Q: What does RPBE ΔSCF on r2SCAN+rVV10 geometries give for a surface Mo atom (bonded to O and 10 Mo, and to Cl of the adsorbate; 1.1 Å below the adsorbate-free surface's top heavy atom; one of 2 alike) beside intact adsorbed TaCl5 on Mo(110) surface with a 1/2 ML (2×1) oxygen overlayer in threefold sites (coverage 0.89 per nm²) (remark: its lab check passed, but had no case like this; at best metastable, as a reacted form is lower)?
A: The Mo 3d5/2 BE (vs. E$_F$, one-point calibration to experiment) is 228.09 eV and the Mo 3d5/2 binding energy shift relative to the substrate peak is 0.19 eV.